Rh2RuO6 in P42/mnm
functional: r²SCAN
states at the Fermi level: 0.35 per eV per atom

Cu2Sn4Y3 in C2/m, monoclinic
functional: r²SCAN
states at the Fermi level: 0.28 per eV per atom

NbPbS2 in P6_3/mmc, hexagonal
functional: r²SCAN
states at the Fermi level: 0.30 per eV per atom

GaSr3Zn2 in P4/mmm, tetragonal
functional: r²SCAN
states at the Fermi level: 0.59 per eV per atom

InSc2Sn3 in I4_1/amd, tetragonal
functional: r²SCAN
states at the Fermi level: 0.41 per eV per atom

InTe2Zr in R3m, rhombohedral
functional: r2SCAN+rVV10
states at the Fermi level: 0.59 per eV per atom

CuMn2Zn9 in P-1, triclinic
functional: r²SCAN
states at the Fermi level: 0.36 per eV per atom

Ru5Ti4W in P4/mmm, tetragonal
functional: r²SCAN
states at the Fermi level: 0.43 per eV per atom